Simulation summary

- AgMg2InS4 in Cm: HSE06 calculated direct band gap 1.72 eV
- Sc2Mg5In in Amm2: r2SCAN magnetic moment 0.00 μB/atom
- Cu2ZrTe3 in C2/m: PBEsol rigidity modulus 25 GPa, E-modulus 64 GPa
- TlInS2-II: r2SCAN+rVV10 density 6.69 g cm⁻³, formation energy with respect to competing phases -27 meV/atom, crystal binding energy relative to isolated atoms 3.50 eV per atom
- V6FeNi in Pm-3: r2SCAN largest atom-resolved magnetic moment 1.48 μB, magnetization 0.00 T, absolute spin polarisation at the Fermi level 0.00 %, energy of the lowest non-ferromagnetic order relative to the ferromagnetic state -9 meV per magnetic atom
- Heusler CuAuZn2 in Fm-3m, (110) surface: r2SCAN r2SCAN E_ads(H2O, molecular) -0.37 eV
- HfTi2Sn in Cmcm: r2SCAN density 8.49 g cm⁻³, formation energy with respect to competing phases -11 meV/atom, crystal binding energy relative to isolated atoms 5.09 eV per atom, N(EF) 0.36 per eV per atom
- wurtzite GaAs in P63mc, (10-10) surface: r2SCAN+rVV10 ionization potential 5.09 eV [measured: GaAs (F-43m): ionisation energy = 5.4 eV]